DFT results

r2SCAN meta-GGA gives HfTa2AlC4 [#2] a density of states within about 0.4 eV of the Fermi level of 0.175 states/eV per atom.

vdW-DF3-opt2 predicts that NbO2 [#12] has a density of states within about 0.4 eV of the Fermi level of 0.314 states/eV per atom and an energy relative to the I41/a structure of 53.49 meV/atom.

DFT (PBEsol) gives Ti10Mn8FeCu [#139] (remark: doubtful) a density of states within about 0.4 eV of the Fermi level of 1.056 states/eV per atom.

BLYP predicts that HfSc3Ru6Ni2 [#160] has a density of states within about 0.4 eV of the Fermi level of 0.929 states/eV per atom.